DFT results

Formula	Symmetry	Case	Method	Result
copper niobium oxide CuNbO₃	C2/m	(110)-oriented surface	r2SCAN	surface energy 0.59 J/m2
Ho8Cr7MoO32	I222	-	r2SCAN	volume 13.1 Å³/atom
Mg-Hf-Ni compound Mg₃Hf₂Ni₂	Cmmm	-	r2SCAN	volume 18.8 Å³/atom
GaGeO₃	R3̄	-	r2SCAN	calculated band gap 0.81 eV